Task: estimate the HISS result for low-density amorphous InGaZnO4 (5.24 g/cm³) with one O atom replaced by F (O site, d(Ga–O) = 1.81, 1.86 Å and d(Zn–O) = 2.00 Å in the defect-free cell) (remark: a learned potential made the glass; not checked against measurements; one site in one model).
Answer: energy change on filling the oxygen vacancy from ½F2 (charge 0 before and +1 after, Fermi level at the conduction band edge, negative if favourable) -4.49 eV and energy change on filling the oxygen vacancy from ½F2 (charge +2 before and +1 after, Fermi level at the conduction band edge, negative if favourable) -6.21 eV